Calculated properties

the gas-phase ligand exchange MoOCl4 + AlH3 → MoH(O)Cl3 + AlH2Cl was studied in transition-state theory with Eckart tunneling on ωB97M-V//ωB97X-D3(BJ) (ωB97X-V for some structures) (remark: not checked against measurements; in ωB97M-V at 300 °C it's limited by collisions, so only an upper bound; overstated, as the saddle lies below the reactants), where its log10 of the rate constant in cm³ molecule⁻¹ s⁻¹ (100 °C, high-pressure limit) equals -9.4, its log10 of the rate constant in cm³ molecule⁻¹ s⁻¹ (200 °C, high-pressure limit) equals -9.3, its log10 of the rate constant in cm³ molecule⁻¹ s⁻¹ (300 °C, high-pressure limit) equals -9.3 and its log10 of the rate constant in cm³ molecule⁻¹ s⁻¹ (400 °C, high-pressure limit) equals -9.2.
The removal of one surface atom as H2O(g) on (111)-oriented bixbyite-phase Y2O3 with HF adsorbed on its previously bare surface at an areal density of 4.6 nm⁻² (1.94 nm^2 surface supercell) was studied in rev-vdW-DF2//r²SCAN+rVV10 (remark: not checked against measurements; a rebuilt layer, which a real surface needn't reach; an upper bound), where its removal energy (at the easiest site found, with any ligands taken from the surface) equals 1.65 eV.